First-principles data

MACE-MPA-0+D3(BJ) (machine-learned potential) predicts that Na₂SrSe₂ in P-3m1, #164 has a ΔH_f of -1.51 eV/atom.